1. indium arsenide, indium vacancies, charge state -3: HSE06 (partly with r2SCAN force constants) + T-matrix (remark: not checked against measurements; the defect's scattering is probably a little low; a charged defect's resonance can depend on the cell's size; from a small supercell, whose images affect the defect strongly; a lower structure may have been missed; this charge state may not be the stable one) lowest resonant phonon-scattering frequency, sharp or broad, from the scattering phase shifts 2.4 THz
2. baddeleyite (zirconia), F_{O}–Ge_{Zr} pair, charge 0, spin 1/2, on the O site with 3 Zr at a mean 2.09 Å, about C1 symmetry, nucleus: Zr with 7 O at 2.06 to 2.28 Å, 3.74 Å from the atom with the most spin: PBEsol on HSE06 geometries (remark: this charge is never the stable one) C_Q(⁹¹Zr) -20.6 MHz, Voronoi atomic spin population ρ 0.006 electrons
3. a single Mn adatom on Cu(111) under 1.5% of biaxial compression: PBEsol (remark: the same calculation in r2SCAN+rVV10 missed its lab check on metal adatoms) E_ad, free-atom reference (negative for exothermic adsorption) -2.814 eV
4. bare Pt(111) surface, ordered monolayer of the phosphonic acid C12H24F3O3P (R-PO(OH)2 → RPO3H* + ½ H2, R = 12,12,12-trifluorododecyl): optB88-vdW on rev-vdW-DF2 geometries (remark: not checked against measurements; a small difference, which magnifies errors) reaction energy per additional molecule as coverage goes from 3.75 to 4.28 nm⁻² (negative if favourable) -2.2 eV
5. Si(100)-(2×1) with Br-saturated dimers (1 Br on each dimer Si), one impact of a neutral 50 eV Ar atom, perpendicular incidence, target point 0.1 Å from the highest Si, line 0.77 Å from Br lying 2.1 Å above the top and 0.10 Å from Si lying at the top, substrate at 0 K, snapshot at the projectile's force maximum: r2SCAN+rVV10 on r2SCAN geometries (remark: not checked against measurements; one trajectory, not a mean) relative potential energy (reference: substrate at rest, projectile far from the surface) 25.64 eV
6. gas-phase TS connecting MoOCl3 + CH3CH(CH3)OH with MoO(CH3CH(CH3)O)Cl2 + HCl by protolysis, via the spin-doublet route: ωB97X-D3(BJ) interatomic distance R(H-Cl) of the incipient bond 1.37 Å, Mayer bond order of the forming H-Cl bond 0.77
7. 4H-SiC(0001):OH, one OH group per outermost Si, reaction O-H* + ZnEt2 → O-ZnEt* + C2H6 (first ligand exchange), 0.98 nm² surface cell: transition-state theory on r2SCAN+rVV10 (remark: this method missed its lab check on barriers; on the hexagonally stacked one of this polytype's two terraces) log10 k for the surface reaction of the adsorbed reactant (k in s⁻¹, 100 °C) 7.2, log10 k for the surface reaction of the adsorbed reactant (k in s⁻¹, 200 °C) 8.2, log10 k for the surface reaction of the adsorbed reactant (k in s⁻¹, 300 °C) 8.9, log10 k for the surface reaction of the adsorbed reactant (k in s⁻¹, 400 °C) 9.4
8. the gas-phase dissociative electron attachment e⁻ + nacnac → CH3NC(CH3)CHC(CH3)NCH2 + H⁻, parent molecule: the neutral radical of the N,N'-dimethyl-2,4-pentanediiminato ligand: CCSD(T)//ωB97X-D3(BJ) (remark: not checked against measurements) thermochemical threshold E_th(0 K) 1.26 eV
9. amorphous ternary oxide containing indium and zinc in a mole ratio of 5 to 1, O atom (bonded to 4 In at 2.05 to 2.47 Å) (the lower in coupling of 2 such), quenched, defect-free, sample ID 7: r2SCAN with semicore states (remark: such values missed their lab check; a learned potential made the glass) ¹⁷O QCC (C_Q) -3.30 MHz
10. silicon carbodiimide nitride (Aea2), Pt_{C}: r2SCAN with HSE06 band edges zero-phonon line for hole capture in charge state -1 3.29 eV, reorganisation energy λ for hole capture by a centre of charge -1 1.42 eV, mean phonon energy ħω for hole capture at q = -1 60 meV, classical barrier for nonradiative hole capture in charge state -1 0.61 eV, emission FWHM at 300 K for hole capture in charge state -1 0.76 eV
11. gas-phase oxidative addition Ir(hfac)(CO)2 + N2H4 → Ir(hfac)(NH2)2(CO)2, hfac: hexafluoroacetylacetonate: ωB97X-D3(BJ) internuclear distance R(N–N) of the broken bond in the product structure 2.92 Å, N–N Mayer bond order in the product (cleaved bond) 0.00, equilibrium Ir-N distance of the shorter new bond in the product 2.02 Å, Ir-N Mayer bond order of the shorter new bond in the product 0.89, iridium–nitrogen separation, longer new bond in the product 2.03 Å, product Ir-N Mayer bond order, longer of the new bonds 1.01
12. a single Mg adatom on bare CoSi2(111), ending in a Si-Co-Si trilayer: transition-state theory on rev-vdW-DF2 with r2SCAN+rVV10's prefactor (remark: the same calculation in r2SCAN+rVV10 missed its lab check on barriers) k_hop per path along the easiest direction (T = 25 °C) 250 s⁻¹, k_hop per path along the easiest direction (T = 100 °C) 32000 s⁻¹, k_hop per path along the easiest direction (T = 250 °C) 8e+06 s⁻¹, k_hop per path along the easiest direction (T = 400 °C) 1.7e+08 s⁻¹
13. MgZnSe2 (P-4m2), boron on the zinc site, ordered compound, μ_i set to the pure elements: HSE06 (remark: not checked against measurements) defect formation enthalpy with the Fermi energy at midgap 2.52 eV, equilibrium charge state for a mid-gap Fermi level 1 e, E_f(q = +1, E_F = E_VBM) 1.04 eV
14. a-SiO2 capped with 2.1 trimethylsiloxy and 2.1 OH groups per nm², C atom (in C3H6O; bonded to O and 2 C, and to C of the surface) of reacted acetone (turned into C4H9O (with CH3 from the slab, on Si)), 0.69 nm⁻² coverage: r2SCAN ΔSCF on r2SCAN+rVV10 geometries (remark: not checked against measurements; one small patch, and a learned potential made the glass; the surface is metastable, as it has a lower form; other products may be lower) core-level C 1s binding-energy shift (relative to C bonded to O and 2 C in gaseous acetone) -2.27 eV, initial-state part of the C 1s shift (relative to C bonded to O and 2 C in gaseous acetone) -0.87 eV, final-state (screening) part of the C 1s shift (relative to C bonded to O and 2 C in gaseous acetone) -1.40 eV
15. Ba-doped tetragonal (P42/nmc) ZrO2 with Ba on 6.25% of cation sites and compensating vacancies on 3.12% of O sites, ε_xx = ε_yy = -2% referred to the polar phase's (111) plane, this phase's own lowest-energy orientation, one SQS realization, Zr30Ba2O62: HSE06 on r2SCAN+rVV10 geometries (remark: the same calculation in r2SCAN+rVV10 missed its lab check; the tetragonal cell is distorted, and is tetragonal only on average) ΔE relative to the polar Pca2_1 film -26.6 meV per formula unit
16. monoclinic hafnium oxide, La_{Hf}–S_{O} pair, charge 0, spin 1/2, on the O site with 3 Hf at a mean 2.08 Å, about C1 symmetry, nucleus: Hf with 7 O at 2.05 to 2.26 Å and 1 S at 2.74 Å, 2.74 Å from the atom with the most spin: PBEsol on HSE06 geometries (remark: this charge is never the stable one) Voronoi atomic spin population ρ -0.004 electrons
17. interstitial O near the a-Hf0.5Zr0.5O2/a-SiO2 interface, 5.8 Å from interface 2 in a-Hf0.5Zr0.5O2, bonded to 2 O for q = +2 and to 1 Hf + 2 Zr for q = -2, E_F at the VBM of a-Hf0.5Zr0.5O2, relative to O2 molecules: HISS (remark: one site in one model; its depth differs with its charge; not checked against measurements) E_f (q = +2) -2.47 eV, E_f (q = +1) -0.53 eV, E_f (q = -1) 3.94 eV
18. a-InGaZnO (In:Ga:Zn = 2:1:3), O atom (bonded to 1 In, 1 Ga and 2 Zn; 2.72 Å from the defect) at an O vacancy (charge 0; the missing O was bonded to 2 In, 1 Ga and 1 Zn; nearest metals In at 2.3 Å, In at 2.4 Å, Zn at 2.5 Å, Ga at 3.0 Å and Zn at 3.2 Å): LAK on r2SCAN geometries (remark: such values missed their lab check; a learned potential made the glass; the sign means little, as η is near 1) ¹⁷O QCC (C_Q) -2.40 MHz
19. unfunctionalized RuAl(110), ordered monolayer of the alkyne C12H5F17 (R-C≡CH → RCC* + ½ H2, R = 1H,1H,2H,2H-perfluorodecyl), 3.19 molecules/nm², 2 per cell: optB88-vdW on rev-vdW-DF2 geometries (remark: not checked against measurements; r2SCAN+rVV10's magnetism here may be an artefact; noisy by about 0.05 eV) WF of the uncoated surface 4.92 eV
20. clean Rh(111) surface, Cl atom (in Cl3Si; bonded to Si, and to Rh of the surface; one of 2 alike) of the adsorbed product of the step SiCl4 → SiCl3* + Cl*, 1.01 nm⁻² coverage: RPBE ΔSCF on r2SCAN+rVV10 geometries (remark: not checked against measurements; the product may have lower forms) Cl 2p3/2 BE shift (after adding the work function of the surface without adsorbates, reference: Cl attached to Si in SiCl4 vapor) -2.57 eV
21. Hf2Si (I4/mcm), interstitial N next to a vacancy of Hf: LAK + defect scattering theory (remark: not checked against measurements) Δρ_0,avg/c in the dilute limit 87.9 μΩ cm per at.%
22. aqueous conversion of [Au(C2H3O2)(OH)(H2O)2]⁺ (square planar, singlet, ligand bound by 1 carboxyl O) to [Au(C2H4O2)(OH)2(H2O)]⁺ (square planar, singlet, ligand bound by 1 carboxyl O, protonated at carboxyl O), balanced by liquid water; ligand, in any protonation state: acetate: ωB97M-V/SMD//B3LYP-D4 with 12 explicit outer waters and a learned potential's vibrations (remark: not checked against measurements; unsure by about 10 kJ/mol) standard Gibbs energy change at 25 °C 25.0 kJ/mol
23. SiO2/Si(001), O atom (bonded to 2 Si at 1.61 to 1.65 Å with an angle of 153°; 3.5 Å from the defect's centre; 0.4 Å into the amorphous SiO2 from the interface) at a Si dangling bond (backed by three Si) (charge 0; spin moment 1 μB; 0.8 Å into the Si from the interface) in a stack: PBEsol ΔSCF on HSE06 geometries (remark: atoms' shifts narrowly missed their lab check; one small model of the interface) initial-state component of the O 1s CLS vs. the same atom in the defect-free cell 0.01 eV, final-state relaxation contribution to the O 1s BE shift vs. the same atom with no defect -0.02 eV
24. gas-phase dissociative electron attachment e⁻ + CoCp(CO)(NMe3) → CoCp(CO)⁻ + NMe3: r2SCAN-D4//ωB97X-D3(BJ) (remark: not checked against measurements; a ground state's spin is unsure) thermochemical threshold E_th(0 K) -0.42 eV
25. gallium nitride, F_{N}–Mn_{Ga} pair, charge -1, spin 5/2, about C1 symmetry, nucleus: Ga with 3 N at 2.00 to 2.06 Å, 3.08 Å from the atom with the most spin: PBEsol on HSE06 geometries ⁶⁹Ga quadrupole coupling constant -17.9 MHz, Voronoi atomic spin population ρ 0.019 electrons
26. Al3Ni2 (P-3m1), D5₁₃ lattice, pulled along [0001], other five stress components held at zero: r2SCAN ΔV/V_0 at 1% tensile strain 0.6 %, ΔV/V_0 at 2.5% tensile strain 1.5 %, ΔV/V_0 at 5% tensile strain 3.0 %, ΔV/V_0 at 7.5% tensile strain 4.4 %, ΔV/V_0 at 10% tensile strain 5.8 %, ΔV/V_0 at 12.5% tensile strain 7.2 %
27. gas-phase reaction GeCl4 + CH3SH → GeCl3SCH3 + HCl: ωB97M-V//ωB97X-D3(BJ) enthalpy change of the reaction at 298 K 7.3 kJ/mol, Δ_rG(100 °C, 1 bar) 9.0 kJ/mol, Δ_rG(200 °C, 1 bar) 9.8 kJ/mol, Δ_rG(300 °C, 1 bar) 10.5 kJ/mol, Δ_rG(400 °C, 1 bar) 11.2 kJ/mol
28. the reaction TiBr4* → TiBr3* + Br* on Al-terminated Al3Ti(110) precovered with 7.1 CH3 per nm², 1.4 nm² cell: rev-vdW-DF2 (remark: the layer has a lower arrangement that the search missed; the search may have missed a lower arrangement of the layer; the layer is metastable; getting through the layer probably has a higher barrier) length of the breaking Ti-Br bond in the transition state 3.42 Å, magnitude of the imaginary frequency at the transition state in the rigid-slab approximation 23 cm⁻¹, Bader charge on the adsorbate in the transition state (net) -0.98 e, change in forward activation energy on including zero-point energy -0.01 eV
29. β-Si3N4(0001) with 6.0 NH2 and 6.0 NH per nm², band of the N-H stretch of hydrogen-bonded NH2 bonded to Hf and Si (one mode per cell) at the reacting site before the step N-H* + N-HfCl3* → (N)2HfCl2* + HCl (earlier: HfCl4 binds at N-H and loses Cl as HCl), 1.5 nm² cell: PBEsol ⟨d⟩ of the stretching bonds 1.041 Å
30. amorphous GeSe2 network, reaction Ge-Se + HBr → Ge-Br + H-Se of one molecule with one Ge-Se bond, transition state for attack on a representative 2.36 Å Ge–Se bond, attacked Ge coordinated by 4 Se, leaving Se by 2 Ge at 102° to that bond: r2SCAN+rVV10 (remark: a learned potential made the glass) QTAIM charge of the attacked Ge center 0.95 e, leaving Se Bader charge -0.26 e, net atomic charge of the molecule's Br from Bader analysis -0.51 e, QTAIM charge of the transferred H atom 0.13 e
31. Si–O bond scission by water in the low-k SiOCH cluster model Si(CH3)2(OH)–OH under aqueous conditions, pure water, 3 explicit water molecules added, direct adduct-free alternative to the lowest pathway identified: PBE0-D3(BJ)/SMD//B3LYP-D4 (remark: this method missed its lab check) ΔG‡ at 25 °C (maximum rise in G from the reactants or any prior minimum) 136.6 kJ/mol
32. alpha-calcium fluoride, Ar_{i}: HSE06 Ar–F nearest-neighbour bond length for charge 0 2.51 Å